r2SCAN meta-GGA run on M-GdNbO₄ finished: Gd rms displacement from equilibrium along a, ⟨u_a²⟩^(1/2), at 298 K = 0.068 Å, √⟨u_b²⟩ of Gd at 298 K = 0.066 Å, rms displacement of Gd along c at 298 K = 0.069 Å, Nb rms displacement from equilibrium along a, ⟨u_a²⟩^(1/2), at 298 K = 0.066 Å, √⟨u_b²⟩ of Nb at 298 K = 0.071 Å, rms displacement of Nb along c at 298 K = 0.060 Å
r2SCAN meta-GGA run on monoclinic FeV₂Se₄ (Cm) finished: Se rms displacement from equilibrium along a, ⟨u_a²⟩^(1/2), at 298 K = 0.085 Å, √⟨u_b²⟩ of Se at 298 K = 0.083 Å, rms displacement of Se along c at 298 K = 0.081 Å
r²SCAN+U run on trigonal Fe₃B₇O₁₃Cl boracite finished: rms displacement of Fe along c at 298 K = 0.079 Å, Fe RMS displacement ⊥ c at 298 K = 0.076 Å, rms displacement of B along c at 298 K = 0.065 Å, B RMS displacement ⊥ c at 298 K = 0.061 Å, rms displacement of O along c at 298 K = 0.069 Å, O RMS displacement ⊥ c at 298 K = 0.064 Å
r2SCAN meta-GGA run on monoclinic MgCrO₄ (C2/m) finished: Mg rms displacement from equilibrium along a, ⟨u_a²⟩^(1/2), at 298 K = 0.082 Å, √⟨u_b²⟩ of Mg at 298 K = 0.083 Å, rms displacement of Mg along c at 298 K = 0.080 Å, Cr rms displacement from equilibrium along a, ⟨u_a²⟩^(1/2), at 298 K = 0.076 Å, √⟨u_b²⟩ of Cr at 298 K = 0.079 Å, rms displacement of Cr along c at 298 K = 0.071 Å